formula; space group; system; method; remark; result
4H-SiC; P63mc; C on Si's site next to a vacancy of Si, 4H polytype, charge -2, Cs symmetry; RPBE at r2SCAN's lattice; "the ground state's spin is unsure; further local modes may be missing"; bond length C-C (the shortest at the defect) 1.568 Å
tetragonal TiSrO3; -; Ti-site vanadium, charge -1, spin 1, about C1 symmetry, nucleus: Ti with 6 O at 1.84 to 2.04 Å, 3.85 Å from the atom with the most spin; PBEsol on HSE06 geometries; some of the distortion may be the host's own; net spin on the atom (in its Voronoi cell) 0.071 electrons
amorphous InGaZnO_x (In/Ga/Zn molar ratio 1/3/6); -; "O atom (bonded to 1 Ga and 2 Zn; 3.35 Å from the defect) at an O vacancy holding one H (charge +1; as H on metal; the missing O was bonded to 4 Zn; nearest metals Zn at 2.0 Å, Zn at 2.0 Å, Zn at 2.9 Å, Zn at 2.9 Å and Zn at 3.3 Å)"; LAK on r2SCAN geometries; "such values missed their lab check; a learned potential made the glass; the sign means little, as η is near 1"; quadrupole coupling C_Q of ¹⁷O -2.36 MHz
a shorted capacitor of tetragonal (P4mm) PbZr0.5Ti0.5O3 (001) between Cr(001) electrodes; -; 17 cation planes thick, ending in PbO, ordered alloy, bcc Cr strained to fit the film, abrupt single-domain model; r2SCAN+rVV10; "the same calculation in HSE06 missed its lab check; sensitive to spin; a band edge is near the Fermi level in r2SCAN+rVV10, so carriers may spill into the film; electrons in the film probably pin an interface's barrier"; "electron barrier (interface that the polarization points away from) 0.12 eV; electron barrier (interface that the polarization points toward) 0.33 eV; hole barrier (interface that the polarization points away from) 2.69 eV; hole barrier (interface that the polarization points toward) 2.48 eV"
Si2H6* → SiH3SiH2* + H* on CoSi(100) (Co/Si-terminated) with 1.3 nm⁻² of preadsorbed N,N'-diisopropylacetamidinate; -; 1.56 nm² cell, iPr-amd: N,N'-diisopropylacetamidinate; harmonic transition-state theory on r2SCAN+rVV10//rev-vdW-DF2; "the same calculation in rev-vdW-DF2 missed its lab check on clean surfaces' barriers; the slab's lower magnetic state isn't used"; "log10 of the backward rate constant in s⁻¹ (300 °C, per site at unit coverages) 2.8; log10 of the reaction probability per collision from the gas (300 °C, if the layer doesn't block it) 0.0"
Si2CN4; Aea2; point defect Zr_Si; r2SCAN with HSE06 band edges; "less sure for a partly filled d or f shell; may be too deep; the carriers may be the host's own; a charge may not be stable; the host's gap may be too narrow"; "transition level above valence band (0/-2) 4.60 eV; transition level below conduction band (0/-2) 1.17 eV"
F_O in amorphous In-Ga-Zn-O (In:Ga:Zn = 3:1:1); -; at an O site originally bonded to In at 2.10 Å, In at 2.18 Å, In at 2.23 Å, In at 2.40 Å, Fermi level at the conduction band minimum, against ½F2 and ½O2; DD-PBE0; "a learned potential made the glass; not checked against measurements; one site in one model; includes a lasting rearrangement of the glass"; formation energy (charge +1) -0.76 eV
monoclinic ZrO2; -; (Hf_Zr + F_O) complex, charge 0, spin 1/2, on the O site with 3 Zr at a mean 2.09 Å, about C1 symmetry, nucleus: Zr with 6 O at 2.12 to 2.26 Å and 1 F at 2.23 Å, with the most spin; HSE06; "hardly checked against measurements for such a metal; much of the isotropic part may be the PAW potential's error; the isotropic part is numerically unsure by about 3 MHz; the orbital term is left out, and may be large; the isotropic part lacks core polarization"; "principal ⁹¹Zr hyperfine value (smallest in size) 54.5 MHz; principal ⁹¹Zr hyperfine value (middle in size) 84.4 MHz; principal ⁹¹Zr hyperfine value (largest in size) 102 MHz"